Computed values

Task: estimate the DFT-r2SCAN result for a sodium substitutional on aluminum (Na_Al) in 2H-AlN (net spin 2 μB at charge 0 and 1 μB at charge -1, in a metastable form at charge -1) (remark: from an extrapolated curve; such barriers missed their lab check, and real ones can be far lower).
Answer: height of the crossing point above the initial-state minimum in the configuration coordinate diagram, hole capture at q = -1 0.25 eV

Q: What does PBEsol on HSE06 geometries give for the aluminum–titanium complex (Al_Hf–Ti_Hf) in ordered Hf0.5Zr0.5O2 (space group #7) (polar orthorhombic phase, Hf and Zr in alternate (001) planes, charge 0, spin 1/2, about C1 symmetry, nucleus: Zr with 7 O at 2.01 to 2.28 Å, 2.25 Å from the atom with the most spin) (remark: a lower, rearranged state exists; the isotropic part is numerically unsure by about 3 MHz; the isotropic part lacks core polarization)?
A: The isotropic component of the ⁹¹Zr hyperfine tensor is 3.93 MHz.

Task: estimate the PBEsol on HSE06 geometries result for Cl on O's site next to Ta on Zr's site in monoclinic ZrO2 (space group P21/c) (charge -1, spin 1/2, on the O site with 3 Zr at a mean 2.09 Å, about C1 symmetry, nucleus: Zr with 6 O at 2.03 to 2.26 Å and 1 Cl at 2.60 Å, 3.64 Å from the atom with the most spin) (remark: hardly checked against measurements for such a metal; this charge is never the stable one; the isotropic part lacks core polarization).
Answer: ⁹¹Zr anisotropic hyperfine coupling constant b (A∥ = a + 2b) -0.89 MHz

Task: estimate the DFT-r2SCAN result for an ordinary Si-Si bond in the interfacial region of SiO2 on relaxed Si0.75Ge0.25(001) (0.7 Å into the Si0.75Ge0.25 from interface 2, at a site bonded to 1 O + 3 Si) (remark: one site in one model; shallow levels aren't counted).
Answer: stable charge state across the Si0.75Ge0.25 band gap 0.00 e